gallium niobium oxide GaNbO4 in P2/c by hybrid DFT (HSE06) => computed E_g^dir 4.80 eV
SOF2 in Cm by HSE06+D3 => computed band gap 7.0 eV
Mg2GaSbN4 in Pmn21 by DFT (r2SCAN) => density 4.79 g/cm3, energy relative to competing phases 15 meV/atom, atomization energy per atom 4.06 eV per atom
silver aluminum telluride AgAlTe2 in P-4m2, carriers: holes by PBEsol, with HSE06's band energies => hole mobility along the highest-mobility axis (full matrix elements) 370 cm2/V·s, ab-plane hole mobility μ_h for tetragonal, trigonal or hexagonal symmetry 370 cm2/V·s, c-axis hole mobility (tetragonal, trigonal or hexagonal crystal) 240 cm2/V·s, weighted hole mobility μ(m*_DOS/m_e)^(3/2) 67 cm2/V·s, hole transport relaxation time τ_h 80 fs, thermopower magnitude at a hole density of 10¹⁸ cm⁻³ from the same model 330 μV K⁻¹
BaSr7Ga4Nb4O24 (100) surface in P-43m by DFT (r2SCAN) => surface energy 1.2 J m⁻²
rubidium bismuth oxide RbBiO3 in Cmcm by hybrid DFT (HSE06) => mean atomic volume 16 Å3/atom
orthorhombic CaVO3 by r2SCAN+U (remark: without LO-TO splitting) => highest Γ-point phonon frequency 775 cm-1
2H-MoTe2 by AMSET without the carriers' screening of phonons (r2SCAN's bands fitted to HSE06's, with spin-orbit coupling) => Fröhlich scattering fraction for electrons in the impurity-free crystal at 600 K 85 %, thermoelectric power factor (PF) anisotropy ratio, best/worst axis, with electron doping optimised for the best axis (AMSET, T = 600 K) 1.1, peak n-type thermoelectric power factor S²σ at 600 K along the most favorable axis, from AMSET 115.1 μW/(cm K²), electron conductivity σ_n at 600 K (10¹⁹ electrons/cm³, AMSET) 161 S/cm, AMSET carrier mobility at an n-type doping level of 10¹⁹ cm⁻³ and T = 600 K 101 cm2/V·s